Computed values

## InP
r2SCAN+rVV10 results
magnetic moment: 0.0 μB/atom

## hexagonal YGaO3 [P63cm]
r²SCAN results
lattice thermal conductivity in r2SCAN at 300 K in the best direction: 14.72 W/(m K)